{"formula": "Sr3Al2O6 (tristrontium aluminate)", "sg": "R3c", "xc": "HSE06", "theoretical band gap [eV]": 5.2, "experiment": "Sr3Al2O6 (Pa-3): band gap = 6.3 eV"}
{"formula": "ordered MgTe0.0625S0.9375", "sg": "I-43m", "xc": "r²SCANh", "theoretical band gap [eV]": 4.0}
{"formula": "pyrochlore lutetium titanate", "xc": "HSE06", "theoretical band gap [eV]": 4.3}
{"formula": "Tm2Sn2O7 (thulium stannate)", "sg": "Fd-3m", "xc": "HSE06", "remark": "4f levels left out", "theoretical band gap [eV]": 4.6}
{"formula": "Pt2Mo-type MoNi2", "xc": "r²SCAN+rVV10", "theoretical band gap [eV]": 0.0}
{"formula": "TiV2O6", "sg": "Cm", "xc": "HSE06", "theoretical band gap [eV]": 2.6}
{"formula": "ZnBeSe2", "sg": "I-42d", "xc": "HSE06", "theoretical band gap [eV]": 3.6}
{"formula": "Rb2LiScCl6", "sg": "Fm-3m", "xc": "HSE06", "theoretical band gap [eV]": 5.3}
{"formula": "Y7InCr8Te8O48", "sg": "P-1", "xc": "r²SCANh", "theoretical band gap [eV]": 3.8}
{"formula": "CuZnGaS3", "sg": "I-42d", "xc": "HSE06", "theoretical band gap [eV]": 2.4}
{"formula": "KBa8Ag7Te8F8", "sg": "I-4m2", "xc": "HSE06", "theoretical band gap [eV]": 2.5}
{"formula": "HgGa2Te2", "sg": "R-3m", "xc": "HSE06", "theoretical band gap [eV]": 0.8}
{"formula": "Li4Ti11O24", "sg": "P1", "xc": "r2SCAN", "theoretical band gap [eV]": 3.1}
{"formula": "La2WO4(TeO3)2", "sg": "C2/c", "xc": "HSE06", "theoretical band gap [eV]": 4.8}
{"formula": "Zn2Si2As3P", "sg": "C2", "xc": "HSE06", "theoretical band gap [eV]": 1.8}
{"formula": "CaP3", "sg": "C2/m", "xc": "HSE06", "theoretical band gap [eV]": 0.7}
{"formula": "Bi7Si8BO28", "sg": "C2", "xc": "r²SCANh", "theoretical band gap [eV]": 3.6}
{"formula": "BaCa2Ti2O7", "sg": "I4/mmm", "xc": "HSE06", "theoretical band gap [eV]": 3.2}
{"formula": "rock-salt hafnium mononitride", "sg": "Fm-3m", "xc": "revTPSS", "theoretical band gap [eV]": 0.0, "experiment": "band gap = 0 eV (a metal, no gap)"}
{"formula": "Y8BiSc7O24", "sg": "P-1", "xc": "r²SCAN0", "theoretical band gap [eV]": 5.3}
{"formula": "NaAlSe2", "sg": "I4/mcm", "xc": "r²SCAN+rVV10", "theoretical band gap [eV]": 3.0}
{"formula": "Ag4Bi2O5", "sg": "Pnna", "case": "start: HSE06", "xc": "GW (G0W0@HSE06)", "theoretical band gap [eV]": 3.1}
{"formula": "Tl2Cu2Zr3Se8", "sg": "C2/m", "xc": "an optimally tuned hybrid with spin-orbit coupling", "theoretical band gap [eV]": 1.2}
{"formula": "Ca6Hg5Tl", "sg": "Immm", "xc": "r²SCAN+rVV10", "theoretical band gap [eV]": 0.0}